r2SCAN+rVV10 run on antipolar orthorhombic (Pbca) Hf0.5Zr0.5O2 with Ga on 6.25% of the cation sites and compensating vacancies on 1.56% of the O sites, clamped to the polar phase's (001) plane at +1% biaxial strain, in its own lowest orientation, one quasi-random Hf15Zr15Ga2O63 cell (remark: not checked against measurements) finished: theoretical band gap (counting any defect levels) = 4.09 eV
HSE run on sapphire (aluminum oxide), Hg on the Al site (Hg(Al)), most favourable atomic arrangement for each defect charge (remark: the supercell may bias an open shell's anisotropy; not checked against measurements) finished: strain derivative of the formation energy in charge state 0 under tensile biaxial strain in the (001) plane = -359 meV/%, strain sensitivity of the defect formation energy under [100] uniaxial tensile stress, signed minimum over orientations (q = 0) = -156 meV/%, maximum ∂E_form/∂ε over orientations, uniaxial tension along [100] with lateral relaxation, charge state 0 = -99 meV/%
r2SCAN+rVV10 run on amorphous SiC:H dielectric whose H atomic fraction is 42% (represented by Si40C44H60), one NH3 molecule, at rest in the deepest energy well of a single cell, centered 2.15 Å from the closest atom of the undisturbed matrix, with a closest H–H contact of 1.98 Å (remark: the glass is a bond-switching model) finished: maximum guest harmonic frequency in the frozen-host approximation = 3590 cm^-1, 2nd highest harmonic vibrational wavenumber of the guest in the rigid glass = 3560 cm^-1, 3rd largest harmonic wavenumber of the guest species with the host immobilized = 3440 cm^-1, 4th highest harmonic frequency from the guest-only partial Hessian = 1630 cm^-1, 5th highest harmonic frequency from the guest-only partial Hessian = 1620 cm^-1, 6th highest harmonic frequency from the guest-only partial Hessian = 1080 cm^-1
transition-state theory on PBE0-D3(BJ) run on gas-phase reaction RhHI2 → RhI + HI (remark: not checked against measurements; the saddle lies below the separated products; a ground state's spin is unsure; spin-orbit coupling is treated only roughly; the products need a change of spin) finished: log10 of the HPL rate constant k∞ in s⁻¹ at 200 °C = -0.2, log10 of the HPL rate constant k∞ in s⁻¹ at 300 °C = 2.7, log10 of the HPL rate constant k∞ in s⁻¹ at 400 °C = 4.7
r2SCAN+rVV10//rev-vdW-DF2 run on bond-breaking step CH2* → CH* + H* on carbon-precovered iridium (111), 3.9 C nm⁻², lateral cell area: 1.03 nm² (remark: the same calculation in rev-vdW-DF2 missed its lab check on clean surfaces' barriers; the search may have missed a lower arrangement of the layer; the clean surface's value is doubtful; the top lies below the separated reactants or products) finished: ΔE_TS relative to the clean surface (gas-phase reference for both) = 0.22 eV
HSE06 on r2SCAN geometries run on non-crystalline In–Ga–Zn oxide with [In]:[Ga]:[Zn] = 1:3:2, Zn atom (bonded to 4 O at 1.95 to 2.05 Å), non-defective cell, melt-quench realization 1 (remark: such values missed their lab check; a learned potential made the glass) finished: ⁶⁷Zn quadrupolar coupling constant C_Q = 20.8 MHz
HSE06 on r2SCAN geometries run on non-crystalline In–Ga–Zn oxide with [In]:[Ga]:[Zn] = 5:1:6, Ga atom (bonded to 4 O; 3.98 Å from the defect) at an O vacancy holding two H (charge +2; as one H on metal and a hydroxyl; the missing O was bonded to 2 In and 1 Ga; nearest metals Ga at 1.7 Å, In at 2.1 Å, Zn at 3.2 Å, In at 3.3 Å and Zn at 3.4 Å) (remark: such values missed their lab check; a learned potential made the glass) finished: ⁷¹Ga NMR quadrupolar coupling parameter C_Q = -13.3 MHz
r²SCAN run on crystalline GaAs (F-43m) containing 6.25 Se_As impurities per hundred As sites (1.4×10²¹ cm⁻³), periodically repeated neutral dopants, lattice constants fixed at the undoped r2SCAN values (remark: not checked against measurements; rough, as the carriers share unlike valleys) finished: theoretical strain-only band gap change ΔE_g on doping = -0.110 eV